Calculated properties

transition-state theory on RPBE//r²SCAN+rVV10 run on Si(110), with one H on each top Si atom, etch step (*Si)(*SiH)2SiH + HCl(g) → (*Si)(*SiH)SiHCl + *SiH2 (HCl breaking the Si-Si chain bond), 1.25 nm² cell (remark: r2SCAN+rVV10 missed its lab check on barriers) finished: log10 reaction rate (s⁻¹ per free site, from gas, 1 Torr, 25 °C) = -29.4, log10 reaction rate (s⁻¹ per free site, from gas, 1 Torr, 250 °C) = -15.3, log10 reaction rate (s⁻¹ per free site, from gas, 1 Torr, 600 °C) = -7.7
transition-state theory on RPBE//r²SCAN+rVV10 run on (0001)-oriented α-quartz (SiO2) with 9.7 × 10¹⁴ geminal surface hydroxyls per cm², etch step (*O)2SiF2 + SF4(g) → (*O)SiF3 + *OSF3 (SF4 breaking the Si-O back bond), supercell cross-section 1.44 nm² (remark: r2SCAN+rVV10 missed its lab check on barriers) finished: log10 reaction rate (s⁻¹ per free site, from gas, 1 Torr, 25 °C) = -53.7, log10 reaction rate (s⁻¹ per free site, from gas, 1 Torr, 250 °C) = -30.8, log10 reaction rate (s⁻¹ per free site, from gas, 1 Torr, 600 °C) = -18.4
transition-state theory on HSE06-D3(BJ)//r²SCAN+rVV10 run on Si0.5Ge0.5(100)-(2×1) surface, each dimer atom capped by one H, etch step Cl2(g) → Cl (on a further Ge) + Cl (on a further Si), with the surface's Si-Ge parted (the first reaction of Cl2 near the Si-Ge dimer bond of (*Ge)2(*GeH)SiH), 1.22 nm² cell, Ge site starting with one 1.54 Å bond to H and 2.40, 2.41 and 2.44 Å bonds to Si (remark: r2SCAN+rVV10 missed its lab check on barriers; another bond may react more easily; one random arrangement of the alloy) finished: log10 of the rate per empty site in s⁻¹ for gas-phase reactant at 1 Torr crossing the barrier at 25 °C = -2.3, log10 of the rate per empty site in s⁻¹ for gas-phase reactant at 1 Torr crossing the barrier at 250 °C = -0.3, log10 of the rate per empty site in s⁻¹ for gas-phase reactant at 1 Torr crossing the barrier at 600 °C = 1.0, log10 of the unimolecular rate constant in s⁻¹ at 25 °C, adsorbed state to transition state = 4.0, log10 of the unimolecular rate constant in s⁻¹ at 250 °C, adsorbed state to transition state = 7.4, log10 of the unimolecular rate constant in s⁻¹ at 600 °C, adsorbed state to transition state = 9.3